Calculated properties

crystal; symmetry; functional; Young's modulus [GPa]
trigonal Co₂B₆O₉F₃(NO₃); P3; r²SCAN+U+rVV10; 89
rock-salt gadolinium nitride; -; DFT (r2SCAN); 276
orthorhombic Fe₄CoPd₆Pt₇; Amm2; DFT (r2SCAN); 222
hexagonal Cu₃FeRh₄O₉; P6̄m2; r²SCAN+U; 139
monoclinic Si₂B₁₁P; Cm; DFT (r2SCAN); 393
monoclinic Cs₂KLi₂I₅; C2/m; DFT (r2SCAN); 15
L10 NiPt; P4/mmm; DFT (r2SCAN); 262
orthorhombic SmGdCrNiSi₄; Pmmn; DFT (r2SCAN); 179
Ni2Pd5Cu4Au; P-3m1; DFT (r2SCAN); 132
monoclinic AgCuAl₂S₄; Pc; DFT (r2SCAN); 76
NaLi3Sr2S4; P3m1; r²SCAN+rVV10; 72
CeOs2; Fd-3m; DFT (r2SCAN); 69
rhombohedral Cu₂FeRh₃O₇; R3m; r²SCAN+U; 144